Calculated properties

- O4 Si1 Ti1 (space group Cmmm, orthorhombic), (1 0 0) face, 15.7 Å thick: PBEsol electron affinity 6.6 eV
- Ga1 O3 Y1 (space group C2/m, monoclinic), (0 0 1) face, 6.0 Å thick: PBEsol calculated band gap 2.2 eV
- NaBi (space group P4/mmm), (101) surface, 14.1 Å film: PBE surface energy 0.3 J/m2
- Al1 Nb4 Te8 (space group F-43m, cubic), (0 0 1) face, 16.9 Å thick: revPBE density of states within about 0.2 eV of the Fermi level 0.458 states/eV per atom
- Nb1 Si6 Ta2 (space group C222, orthorhombic), neutral Nb vacancy, relative to the pure elements, supercell of 36 atoms: optB88-vdW (remark: doubtful: it includes the strain energy of another functional's geometry) formation energy 3.3 eV
- BiSbSeTe2 (space group C2/m), sheet, 1 layer: HSE06 calculated smallest direct gap 1.396 eV
- Cu2 Se2 Tl1 (space group I4/mmm, tetragonal), (1 0 1) face, 11.0 Å thick: PBE (remark: doubtful: it includes the strain energy of another functional's geometry) surface energy 0.3 J/m2
- Ba1 Hg1 O2 (space group R-3m, rhombohedral), neutral O vacancy, calculated in a cell of 28 atoms: PBEsol calculated widest gap near the Fermi level 1.984 eV, calculated gap between filled and empty levels 1.984 eV
- As5 Eu3 P1 Zn6 (space group P31m, trigonal): PBEsol formation energy -0.7 eV/atom
- ordered InSe0.75S0.25 (space group Cm, monoclinic), free-standing 2D crystal, N = 2 layers: LDA (remark: doubtful) electron affinity 5.0 eV
- C1 N5 Nb2 Ta4 (space group Pm, monoclinic): PET-OMat-S (machine-learned potential) bulk modulus 297 GPa
- WMo2 (space group I4/mmm): PET-OMAD-S (machine-learned potential) formation energy 0.0 eV/atom
- Mo1 S4 Ti1 (space group P-6m2, hexagonal), Bi at the Mo position, 1 of 4 replaced: GFN1-xTB (tight binding) (remark: doubtful: it relaxed to a cell whose proportions differ from the given one's by over 8%) density of states within about 0.4 eV of the Fermi level 0.699 states/eV per atom
- Lu1 Nb1 Se6 (space group Pm, monoclinic), free-standing 2D crystal, number of layers: 1: PBE+D3(BJ) (remark: doubtful) density of states within about 0.2 eV of the Fermi level 0.223 states/eV per atom
- Al1 Ga1 N1 P1 (space group Pmm2, orthorhombic), neutral Ga-on-P antisite, relative to the pure elements, supercell of 32 atoms: PBEsol formation energy 2.3 eV
- ordered Zn0.25Cd0.75S (space group P-43m, cubic): PBE calculated band gap 1.2 eV